Ag2CrO2(PO4) [C2/m, no. 12], (201) surface, top layer Ag2O, then 3 O | r2SCAN | local magnetic moment of the topmost Cr atoms 0.81 μB
zinc-blende ZnS [F-43m, no. 216], defect pair of Al on the Zn site and Na on the Zn site | r2SCAN | E_bind ((Al_Zn–Na_Zn)^0 formed from Al_Zn^+1 + Na_Zn^-1, positive if bound) 0.49 eV
ordered Mg0.25Zn0.75Se [P-43m, no. 215], antisite Mg on the Zn sublattice, under the most favorable growth conditions for the defect | r2SCAN with HSE06 band edges | ΔEf(q = 0) with the Fermi energy at the VBM 0.02 eV
HoCo3Cu2(10-11) surface [P6/mmm, no. 191], top layer half a layer of Co, then half a layer of Cu and HoCo2 and, on the other side, top layer half a layer of Cu, then half a layer of Co and Cu | r2SCAN | avg. surface energy γs 2.00 J/m² | mean direction-averaged surface stress (tensile positive) 0.9 N/m
Co2MnGe0.25Sn0.75 [Fm-3m, no. 225], randomly mixed alloy | r2SCAN | site-averaged size of the atomic-sphere spin moment on cobalt 1.05 μB | site-averaged size of the atomic-sphere spin moment on manganese 3.33 μB | site-averaged size of the atomic-sphere spin moment on tin 0.05 μB
GaTi2V2Se8(011) surface [Imm2, no. 44], top layer Ti, then 3 Se, from the bulk band edges | r2SCAN | electron affinity (EA) 3.88 eV
Cu2AlBSe4 [I-4, no. 82], Cu-site vacancy, 2c position, (x, y, z) = (0, 0.5, 0.25) | DD-RSH-CAM | (0/-1) acceptor level above the valence band 0.10 eV | (0/-1) acceptor level below the conduction band 2.99 eV
α-Al2O3 [R-3c], C on Al's site next to Ti on Al's site | r2SCAN | metastable (+2/+1) double donor level above the valence band 3.42 eV
YSc3O6 [Ia-3, no. 206], Sc-site vacancy | r2SCAN with HSE06 band edges | free-to-bound emission linewidth at 300 K (electron capture in charge state -2) 0.68 eV
Sc0.5V0.5Ni2Sn [Fm-3m, no. 225], randomly mixed alloy | r2SCAN | avg. NN spacing (Sc–Ni) 2.75 Å | avg. NN spacing (V–Ni) 2.56 Å
Y2MgHfO6(10-1) surface [P2_1/c, no. 14], top layer 2 O, then O, from the bulk band edges | r2SCAN | electron affinity (EA) 0.99 eV
CsBC3BrF9(210) surface [P2_13, no. 198], top layer F (out of CsBF2), then F (out of CF4), CF (out of C2F), F (out of 4 F), F, C, F (out of BF), B (out of BF), CsBr2F2, F, CF, 3 F (out of 4 F), C (out of C2F), CF3 (out of CF4), CsBF2, C2F2, CsBF (out of CsBF2) and CF4, from the bulk band edges | r2SCAN | valence band maximum below the vacuum level 8.02 eV
TiCl3 [P3_1, no. 144] | r2SCAN+U+rVV10 | layer thickness between outermost atomic planes 2.82 Å | center-to-center distance between adjacent layers in the bulk 5.85 Å | minimum interatomic separation between neighbouring layers 3.62 Å
BaZrO3 [R-3c, no. 167], Zr self-interstitial | r2SCAN with HSE06 band edges | zero-phonon line for hole capture in charge state +3 3.57 eV | dFC (hole capture, initial charge state +3) 0.82 eV | avg. phonon energy (h⁺ capture at q = +3) 50 meV | S (Huang–Rhys, lower bound) for h⁺ capture at q = +3 16.2 | classical barrier for nonradiative hole capture in charge state +3 2.31 eV | PL band maximum ħω_max for radiative capture of a VBM hole in charge state +3 2.75 eV
AgMgGaSe3 [Cm, no. 8], antisite Mg on the Ga sublattice, under the most favorable growth conditions for the defect | r2SCAN+rVV10 with HSE06 band edges (remark: further charges may be stable) | defect formation energy with EF halfway between the VBM and CBM 0.15 eV
GaP2O6F(10-1) surface [C2/c, no. 15], top layer PO, then GaO4F, from the bulk band edges | HSE06 | valence band maximum below the vacuum level 11.27 eV
Cu2SiTe3(011) surface [Imm2, no. 44], top layer half a layer of Cu, then Te and Si | r2SCAN+rVV10 | WF 4.47 eV
Gd2S3-type Y2O3 [Pnma], Mg on Y's site, site 4c at 0.18 0.25 0.2 | r2SCAN with HSE06 band edges | free-to-bound emission linewidth at 300 K (electron capture in charge state 0) 0.74 eV
ordered CdSn0.5Si0.5P2 [I-4, no. 82], Sb on the Sn site | HSE06 | (+1/0) donor level above the valence band 1.57 eV | (+1/0) donor level below the conduction band 0.38 eV | (0/-1) acceptor level above the valence band 1.79 eV | (0/-1) acceptor level below the conduction band 0.16 eV
Li8PbO6 [R-3], interstitial O | r2SCAN with HSE06 band edges | unpaired electron number in the q = +2 state 2 | unpaired electron number in the q = +1 state 1 | unpaired electron number in the q = 0 state 0.00 | unpaired electron number in the q = -2 state 0.00
Ti5Mn4Fe(100) surface [P4/mmm, no. 123], top layer 5 Ti, then Mn4Fe | r2SCAN | WF 3.60 eV
w-AlN, defect pair of Y on the Al site and Zn on the Al site | r2SCAN | (+1/0) donor level above the valence band -0.16 eV | (0/-1) acceptor level above the valence band 0.75 eV
Sn3WO6 [C2/c, no. 15] | r2SCAN+rVV10 | area-normalized exfoliation energy 32.7 meV/Å^2 | E_exf 83 meV/atom | monolayer ionization energy 6.06 eV | monolayer electron affinity χ 3.99 eV
Pb3Ga3Ge2SbO14 [P321, no. 150], Pb vacancy hopping, ion charge: 2, path: the easiest | HSE06 on a learned potential's paths | migration energy 1.73 eV
AgF [P63/mmc], (10-10) surface, ending in half a plane of F over Ag, from the bulk band edges | r2SCAN | electron affinity (EA) 6.03 eV
ordered BeSiAs1.5P0.5 [C2, no. 5] | r2SCAN with HSE06 band edges | p-type doping limit above the VBM -0.28 eV | n-type Fermi-level limit below the conduction band edge 0.01 eV
YCrTeO6 [P-31c, no. 163], neutral Cr-site vacancy, Cr-rich conditions | r2SCAN+U | change in total magnetic moment 2 μB
BaCo2(PO4)2(01-12) surface [R-3, no. 148], top layer O, then Co, from the bulk band edges | r2SCAN+U | valence band maximum below the vacuum level 6.07 eV
half-Heusler YPtSb, Te on the Sb site | r2SCAN with HSE06 band edges (remark: further charges may be stable) | (+1/0) donor level above the valence band 0.79 eV | (+1/0) donor level below the conduction band 0.00 eV
SrLaCu2Si2(0001) surface [P-3m1, no. 164], top layer half a layer of Sr, then CuSi | r2SCAN | out-of-plane displacement of outer strontium atoms (positive away from the slab centre) -0.37 Å
AgPdF6(100) surface [P-1, no. 2], top layer F, then 2 F, from the bulk band edges | HSE06 | valence band maximum below the vacuum level 10.19 eV
NaLi2Ru6O12(11-20) surface [P-6, no. 174], top layer NaLi (out of NaLi2), then O | r2SCAN | WF 3.87 eV